DFT results

## MnCoRh₂ [P4/mmm, no. 123]
r2SCAN results
saturation magnetization: 1.76 T
electron spin polarisation at ε_F: -36 %

## Rb₄Pu₃ZrSe₈ [R-3m, no. 166]
r2SCAN+rVV10 results
saturation magnetization: 0.38 T
electron spin polarisation at ε_F: 100 %

## Ba₃CaPt₂O₉ [C2/c, no. 15]
r2SCAN results
saturation magnetization: 0.10 T
electron spin polarisation at ε_F: -96 %

## Y₅In₃S [P6₃/mcm, no. 193]
r2SCAN results
saturation magnetization: 0.042 T
electron spin polarisation at ε_F: -28 %

## RbTlPaCl6 [P-31c]
r2SCAN+rVV10 results
saturation magnetization: 0.037 T

## Zr3Mn2Ni4 [P-1]
r2SCAN results
saturation magnetization: 0.46 T
electron spin polarisation at ε_F: -20 %

## VO₂ [C2/m, no. 12]
r2SCAN+U results
saturation magnetization: 0.35 T

## Cr₂(PO₄)(P₂O₇) [C2/c, no. 15]
r2SCAN+U results
saturation magnetization: 0.31 T

## Ni₅Pt₇ [Cmmm, no. 65]
r2SCAN results
saturation magnetization: 0.50 T
electron spin polarisation at ε_F: -54 %

## SrEuAu₂P₂ [P-3m1, no. 164]
r2SCAN results
saturation magnetization: 0.60 T
electron spin polarisation at ε_F: 83 %

## Eu2(CN2)Br2 [C2/m]
r2SCAN results
saturation magnetization: 1.04 T

## CrTiWO6 [P42nm]
r2SCAN+U results
saturation magnetization: 0.49 T

## Co₃O₂F₄ [P-1, no. 2]
r2SCAN+U results
saturation magnetization: 0.12 T
electron spin polarisation at ε_F: 100 %

## Co2V3W(PO4)6 [P1]
r2SCAN+U results
saturation magnetization: 0.026 T

## TlPuWO6 [Imma]
r2SCAN+U results
saturation magnetization: 0.23 T

## Fe₅Cu [Cmmm, no. 65]
r2SCAN results
saturation magnetization: 2.22 T
electron spin polarisation at ε_F: -67 %